First-principles data

According to r2SCAN+rVV10, a 6-layer stack of WSe2 in AbA CaC AbA BcB CaC AbA stacking (sites lettered from the bottom, anions in capitals) (remark: not checked against measurements) has a site-averaged electrostatic potential difference φ_5 − φ_4 (layers indexed bottom to top) of -49.1 mV, a sheet density of electrons donated by layer 4 to layer 5 above of 1.45 ×10¹² cm⁻², a site-averaged electrostatic potential difference φ_6 − φ_5 (layers indexed bottom to top) of -54.6 mV and a sheet density of electrons donated by layer 5 to layer 6 above of 1.49 ×10¹² cm⁻².
According to DFT-r2SCAN, in-plane Ru diffusion at the Rh(111)/TiN(111) coincidence interface (Ti-terminated TiN) (lattices matched 16:13 by surface cells, in-plane rotation 13.9°, TiN lattice strained to fit by -0.4% and -0.4%) (remark: this method missed its lab check; an idealized interface; metastable, as the host can rebuild around the defect) has a vacancy-mediated migration barrier of substitutional Ru on Rh sites along [-101], as an Ru–vacancy pair of 2.22 eV and a vacancy-mediated migration barrier of substitutional Ru on Rh sites along [1-21], as an Ru–vacancy pair of 2.22 eV.
At the r2SCAN ΔSCF on HSE06 geometries level, an O atom (bonded to 1 Si at 1.62 Å and 2 Hf at 2.21 to 2.30 Å; 2.2 Å from the defect's centre; 5.3 Å into the amorphous HfSiO4 from the interface) at an O vacancy (charge 0; 5.7 Å into the amorphous HfSiO4 from the interface) in a stack of HfSiO₄/Si(001) (remark: atoms' shifts narrowly missed their lab check; one small model of the interface) shows a ΔEB(O 1s) referenced to the average line position inside the a-HfSiO₄ layer without the defect of -0.58 eV.
At the PBEsol ΔSCF on r2SCAN geometries level, the nitrogen–hydrogen complex (N_{P}–Hᵢ) in 3C-GaP (charge +1, atom: P with 4 Ga at 2.29 to 2.40 Å, 3.4 Å from the defect) (remark: such values missed their lab check, which had only other elements; one k-point can split like atoms by about 0.3 eV) shows a P 2p core-level shift (CLS) referenced to the ideal bulk crystal of 0.46 eV.
At the RPBE//r2SCAN+rVV10 level, the etch step (*NH)2(*O)SiF + HF(g) + HF(g) → (*NH)(*O)SiF2 + *NH2 + HF(g) (HF breaking the Si-N back bond, with a second HF as the proton's relay) on a-Si₂N₂O (1.7 NH₂ nm⁻², 3.4 OH nm⁻², 3.4 NH nm⁻²) (at the Si initially coordinated to one F (1.59 Å), one O (1.64 Å) and two N (1.69, 1.71 Å), cleavage of its 1.71 Å bond, 1.18 nm² surface cell) (remark: not checked against measurements; a proton is already shared or passed in the adsorbed state; one patch of a glass that a learned potential made; one site of one small amorphous model; the surface is metastable, as it has a lower form) shows a pre-reaction coadsorption energy of the two molecules (negative values indicate binding) of -0.97 eV.
According to DFT (LDA), a bilayer of H-MoSTe (Te-Mo-S from the bottom) on H-MoSTe (S-Mo-Te from the bottom) in AbA BcB stacking (stacking listed bottom to top, anions in uppercase) (remark: not checked against measurements) has a vertical distance between the nearest atomic planes of adjacent layers of 3.523 Å, an out-of-plane potential difference (top minus bottom, in vacuum) of -24.3 mV, a rigid-layer shear mode frequency of 17.4 cm^-1, an interlayer breathing frequency ωLB in the rigid-layer model of 27.1 cm^-1, a valence band splitting at the K point (top two bands) of 46 meV and a ΔV (electrostatic potential averaged over atomic sites, top layer − bottom layer) of -17.7 mV.
At the rev-vdW-DF2 level, the band of the skeletal bend at Ge bonded to three Ge and N (one mode per cell) at the reacting site after the step Hf(NEtMe)4 → Hf(NEtMe)3* + NEtMe* on bare Ge(100), with buckled dimers (p(2×2)) (1.3 nm² cell) (remark: not checked against measurements; the product may have lower forms) shows an infrared intensity per cell for polarization perpendicular to the surface of 0.3 km/mol.
According to HISS + transition-state theory with a kT/h prefactor, a regular O atom near the interface of HfO2 on Si(001) (1.2 Å into the amorphous HfO2 from interface 2, the lower (001) face of Si against HfO2, total charge +1, reaction: H in a bond of the channel → H on the interface's O) (remark: one path at one site in one model; not checked against measurements) has a decadic logarithm of the ZPVE-corrected rate constant of the reverse reaction in s⁻¹ at 125 °C of -11.0 and a decadic logarithm of the ZPVE-corrected rate constant of the reverse reaction in s⁻¹ at 400 °C of -1.0.
According to HSE06 on r2SCAN geometries, an O atom (bonded to 3 Ga; 2.81 Å from the defect) at interstitial H (charge -1; as H on metal; nearest metals Ga at 1.5 Å, In at 2.2 Å, Ga at 2.7 Å, Ga at 3.1 Å and Ga at 3.2 Å) in amorphous In-Ga oxide (In:Ga = 1:5) (remark: such values missed their lab check; a learned potential made the glass; usually not the lowest form at this charge) has a C_Q (e²qQ/h) of ¹⁷O of 3.87 MHz.
According to DFT-r2SCAN, Al substituting for Ti at the (101) twin boundary in C54 TiSi2 (substituting on the most compressed Ti site, one solute atom per 0.80 nm², with a the shortest axis and c the longest) (remark: not checked against measurements) has a segregation energy relative to a substitutional site in bulk TiSi₂ (negative = favorable segregation) of 0.17 eV.
At the DFT-r2SCAN level, Mg impurity at the (11-24) symmetric tilt boundary with [1-100] tilt axis in hexagonal close-packed Ru (ground-state solute position, one solute per 0.65 nm² of boundary) shows a nearest Ru neighbor distance of the Mg solute of 2.79 Å, a QTAIM charge of the Mg solute of 1.59 e and a Mg solute Voronoi volume of 16.3 Å^3.
At the DD-r2SCAN level, the oxygen–scandium complex (O_{N}–Sc_{Al}) in wurtzite AlN [P6₃mc, #186] (charge-state-specific ground-state geometry) (remark: not checked against measurements) shows a lowest principal value of the force dipole tensor at defect charge q = 0 (positive when it dilates the crystal) of 7.9 eV, a second-largest principal component of the elastic dipole tensor for charge state 0 (positive if the defect expands the lattice) of 10.8 eV and a P1 in the 0 charge state (elastic dipole principal values ordered P1 ≥ P2 ≥ P3, positive for dilatation of the crystal) of 12.6 eV.
According to dielectric-dependent range-separated hybrid r2SCAN, Pb_Ga point defect in suspended monolayer GaS has a largest stable q (signed) of 1 e and a lowest thermodynamically stable charge state of -1 e.
At the ωB97M-V/C-PCM//B3LYP-D4 level, the aqueous cleavage of the Si-O bond of Si(OH)3-OPO(OH)2 (a cluster model of phosphosilicate glass) by HF with HCl (associative reaction path, 1 M etchant as a preformed complex, 3 added explicit waters) (remark: this method missed its lab check; the change with temperature is unreliable) shows a log10 of the Eyring rate constant per bond (s⁻¹) at 80 °C and 1 M preassociated etchant of 5.3.
According to LAK on r2SCAN geometries, an O atom (bonded to 2 In and 1 Ga; 2.95 Å from the defect) at an O vacancy (charge 0; the missing O was bonded to 1 In and 2 Ga; nearest metals Ga at 1.5 Å, In at 1.5 Å, Ga at 2.5 Å, Ga at 3.3 Å and In at 3.4 Å) in In-Ga-O in the amorphous phase (In:Ga at. ratio 1:2) (remark: such values missed their lab check; a learned potential made the glass) has a C_Q (e²qQ/h) of ¹⁷O of 5.02 MHz.
According to r2SCAN+rVV10, the reaction MeOH → OMe* + H* (dissociative adsorption) on bare InP(110) facet (surface cell area 1.47 nm²) has a qB(reacting In, TS) of 1.13 e, a qB(reacting P, TS) of -0.75 e, a qB(reacting O, TS) of -1.14 e and a qB(reacting H, TS) of 0.13 e.
At the LAK on r2SCAN geometries level, a Ga atom (bonded to 5 O at 1.84 to 1.94 Å) in a-In–Ga–Zn–O with cation ratio In:Ga:Zn = 1:2:1 (quenched, defect-free, sample ID 6) (remark: such values missed their lab check; a learned potential made the glass) shows a ⁷¹Ga quadrupole coupling constant (C_Q) of 8.1 MHz.
At the DFT-HSE06 level, interstitial hydrogen near the interfaces of a ZrO₂/SiO₂ bilayer dielectric on Si(001) (1.3 Å into the amorphous SiO2 from interface 1, the upper (001) face of Si against SiO2, bonded to 1 O at charge +1, bonded to 1 Si at charge -1) (remark: one site in one model; its depth differs with its charge) shows a spin-only total magnetic moment of the supercell, charge state -1 of 0.00 μB, a minimum bond length at the H atom (H–Si bond), charge state -1 of 1.446 Å and an intrinsic atomic orbital (IAO) partial charge of H in charge state -1 of -0.16 e.
According to DFT-r2SCAN, an O vacancy with added H near the interface of orthorhombic Hf0.5Zr0.5O2(100) on amorphous SiO2 (0.3 Å into the orthorhombic Hf0.5Zr0.5O2 from interface 2) (remark: one site in one model; shallow levels aren't counted; the passivant doesn't stay bonded at the defect; a nearby site is lower; a lower state of another sort isn't counted; includes a wider rearrangement of the stack; its depth differs with its charge) has a favoured charge state with the Fermi level at the valence band edge of orthorhombic Hf₀.₅Zr₀.₅O₂ of 3 e and a preferred charge state with EF at the bottom of the conduction band of orthorhombic Hf₀.₅Zr₀.₅O₂ of 1 e.
According to r2SCAN-D4//ωB97X-D3(BJ), the gas-phase dissociative electron attachment e⁻ + LaH(tBu)2 → LaH(tBu) + tBu⁻ (remark: not checked against measurements) has a thermodynamic threshold (T = 0 K) of 2.42 eV.
At the r2SCAN+rVV10//rev-vdW-DF2 level, the reaction H2* → 2 H* on Ir(211) precovered with 2.2 (EtCp) per nm² (1.82 nm² cell) (remark: the same calculation in rev-vdW-DF2 missed its lab check on clean surfaces' barriers; any barrier to entering the layer is left out; the saddle is mainly another motion than the bond's breaking; the top lies below the separated reactants or products) shows an ETS relative to the gas-phase reactant of -0.07 eV.
According to r2SCAN ΔSCF on r2SCAN+rVV10 geometries, an O atom (in C3H11AlNO3; bonded to O and Al; accepting an H bond from O) of the adsorbed product of the step O-AlH2(NMe3)* + O3 → O-AlH(NMe3)(OOOH)* (earlier: AlH3(NMe3) binds at O-H and loses H as H2) on (101) surface of α-cristobalite SiO₂ with a single-silanol density of 4.9 nm⁻² (adsorbate coverage of 0.61 per nm²) (remark: not checked against measurements; the product may have lower forms) has an initial-state part of the O 1s XPS chemical shift relative to oxygen bonded to one neighboring oxygen in O₃ vapor of -1.26 eV.
According to G0W0@ωB97X-D3(BJ)//ωB97X-D3(BJ), gaseous ZnCl2(PMe3) (name: dichloro(trimethylphosphine)zinc) (remark: not checked against measurements) has a binding energy of occupied level 2 counted down from the HOMO, degenerate levels counted once of 10.4 eV, a binding energy of occupied level 3 counted down from the HOMO, degenerate levels counted once of 10.8 eV, a binding energy of occupied level 4 counted down from the HOMO, degenerate levels counted once of 11.2 eV, a binding energy of occupied level 5 counted down from the HOMO, degenerate levels counted once of 11.4 eV, a binding energy of occupied level 6 counted down from the HOMO, degenerate levels counted once of 12.9 eV and a binding energy of occupied level 7 counted down from the HOMO, degenerate levels counted once of 13.2 eV.
According to B3LYP-D4/C-PCM, the first intermediate in the aqueous oxidation of the Ge-Si bond of GeH3-SiH3 (a cluster model of SiGe) by H2O2 with F⁻ (3 further explicit waters, etchant at 1 mol/L, its parts already together, multistep oxidation; at this point: with the bond whole) has an interatomic distance r(Ge-Si) for the bond to the departing group of 2.499 Å.
According to optB88-vdW on rev-vdW-DF2 geometries, an ordered monolayer of the phosphonic acid C2H7O3P (R-PO(OH)2 → RPO3H* + ½ H2, R = ethyl) on clean Ni(111) (3.85 molecules/nm², 1 per cell) (remark: not checked against measurements; noisy by about 0.05 eV) has a bare-substrate work function of 5.39 eV.
At the LAK on r2SCAN geometries level, an In atom (bonded to 6 O; 3.34 Å from the defect) at an O vacancy with two H 4.1 and 4.2 Å away (charge 0; as two H on metals; the missing O was bonded to 4 In; the metals nearest to the vacant site are In at 2.3 Å, In at 2.6 Å, In at 2.6 Å, In at 2.8 Å and Zn at 3.0 Å) in In-Zn-O in the amorphous phase (In:Zn at. ratio 1:2) (remark: such values missed their lab check, which had only other elements; a learned potential made the glass; the sign means little, as η is near 1) shows a quadrupole coupling constant C_Q of ¹¹⁵In of 199 MHz.
At the DFT-HSE06 level, the nitrogen–copper complex (N_{O}–Cuᵢ) in sapphire (Al₂O₃) (charge +1, spin 1/2, about C1 symmetry, nucleus: O with 4 Al at 1.89 to 2.12 Å and 1 Cu at 2.04 Å, 2.04 Å from the atom with the most spin) shows an a_iso(¹⁷O) of -15.3 MHz, a ¹⁷O anisotropic hfi parameter (A∥ − a)/2 of -6.92 MHz, a ¹⁷O quadrupole coupling constant of 2.27 MHz, a quadrupolar asymmetry parameter ηQ of 0.38, a Voronoi atomic spin population ρ of 0.032 electrons and a local s-channel spin population (PAW-sphere projection) of 0.002 electrons.
According to DFT-r2SCAN, an In atom (bonded to 5 O and 1 H; to 5 O without the defect; 2.31 Å from the defect) at an O vacancy holding two H (charge 0; as two H on metals; the missing O was bonded to 2 In and 1 Ga; nearest metals In at 1.8 Å, In at 2.1 Å, Ga at 2.9 Å, In at 3.2 Å and In at 3.5 Å) in a-In–Ga–Zn–O with cation ratio In:Ga:Zn = 10:1:1 (remark: not checked against measurements; a learned potential made the glass; with the core hole its sign may differ) has an In 1s XPS binding energy shift (initial-state approximation) referenced to the mean of all In sites in the defect-free film of -0.11 eV and an initial-state indium 1s core-electron binding energy minus that of the same atom without the defect of -0.03 eV.
At the RPBE//r2SCAN+rVV10 level, OH-covered m-ZrO₂(001) with 7.5 nm⁻² bridge-bonded OH, after one-for-one Br-for-OH exchange of 0.9 OH nm⁻² (surface unit cell of 1.07 nm²) shows a vacuum level shift relative to the unmodified surface, referenced to the electrostatic potential deep in the slab of 0.39 eV.
At the rev-vdW-DF2 level, SiH₃Cl adsorbed on the F-precovered (12.1 nm⁻²), Si-terminated (112) surface of tetragonal WSi₂ (1.24 nm² surface supercell) (remark: this method missed its lab check on clean surfaces; the surface itself rearranges; an adsorbed state may be short-lived; the layer has a lower arrangement that the search missed; the search may have missed a lower arrangement of the layer; may include a further rebuilding of the surface) shows an energy of adsorption (negative = exothermic) of -0.33 eV and a shift in adsorption energy vs. the clean surface (positive if weaker) of 0.01 eV.
According to DFT-r2SCAN, Mg migration by the vacancy mechanism in RhSi [Pnma] (on Si's site, paired with a vacancy of Si, axes b < a < c) has a Bader charge of Mg in the lowest-energy configuration of 1.58 e, a magnetic moment of the magnesium atom in the minimum-energy configuration of 0 μB, a relaxation volume Ω_rel of the lowest-energy state of 0.9 Å^3, a shortest Mg-Rh distance in the lowest-energy state of 2.54 Å and a shortest Mg-Si distance in the lowest-energy state of 2.65 Å.
According to rev-vdW-DF2, atomic H adsorbed on Si-terminated NbSi2(10-12) precovered with 6.5 Br per nm² (1.53 nm² cell) (remark: the surface itself rearranges) has a d_min(H–Si), adsorbate H to surface Si of 1.70 Å and a d_min(H–Nb), adsorbate H to surface Nb of 1.88 Å.